Simulation summary

According to PBEsol ΔSCF on r2SCAN+rVV10 geometries, a C atom (in C9H22N3, which has no bond to the surface; bonded to 3 H and N; one of 2 alike) of reacted N,N'-diisopropyl-N'',N''-dimethylguanidine (turned into C9H22N3 (with H from the slab, with no bond to the surface)) on α-cristobalite SiO2(101) surface with 4.9 single silanol groups per nm² (surface coverage 0.61 nm⁻²) (remark: not checked against measurements; other products may be lower) has a core-level C 1s binding-energy shift (relative to C bonded to 3 H and N in gaseous Hguan) of 0.31 eV.